LiCmCu₂P₂ [P-3m1]
functional: r²SCAN
total magnetization: 7 μB per formula unit
magnetic polarization J: 0.89 T
spin polarization at EF: 89 %

AmCm₃Zr₄O₁₄ [R-3m]
functional: r²SCAN
total magnetization: 1 μB per formula unit
magnetic polarization J: 0.038 T

FrZnCmSe₃ [Cmcm]
functional: r2SCAN+rVV10
total magnetization: 0.00 μB per formula unit

CmS₂ [P2₁/c]
functional: r²SCAN
total magnetization: 0.00 μB per formula unit

FeGaCm₃S₇ [P6₃]
functional: r²SCAN
total magnetization: 0.00 μB per formula unit

CmCuZnAs₂ [P3m1]
functional: r²SCAN
total magnetization: 7 μB per formula unit
magnetic polarization J: 0.82 T
spin polarization at EF: 100 %

Ba₂CmRuO₆ [Fm-3m]
functional: r²SCAN
total magnetization: 4 μB per formula unit
magnetic polarization J: 0.31 T

Cs₂InCmI₆ [Fm-3m]
functional: r2SCAN+rVV10
total magnetization: 7 μB per formula unit
magnetic polarization J: 0.16 T

NaCu₂CmF₈ [I422]
functional: r2SCAN+U
total magnetization: 5 μB per formula unit
magnetic polarization J: 0.38 T

Ra₂CmOsO₆ [Fm-3m]
functional: r²SCAN
total magnetization: 4 μB per formula unit
magnetic polarization J: 0.30 T

AgCmS2 [P21/c]
functional: r²SCAN
total magnetization: 0.00 μB per formula unit

LaCm₃O₄Cl₄ [Amm2]
functional: r²SCAN
total magnetization: 0.00 μB per formula unit

CmBr₃ [Cmcm]
functional: r2SCAN+rVV10
total magnetization: 0.00 μB per formula unit

CmH₂I [R-3m]
functional: r2SCAN+rVV10
total magnetization: 0.00 μB per formula unit

CrCm2O6 [C2/c]
functional: r²SCAN
total magnetization: 0.00 μB per formula unit

FeCmTeO₆ [P-31c]
functional: r2SCAN+U
total magnetization: 2 μB per formula unit
magnetic polarization J: 0.20 T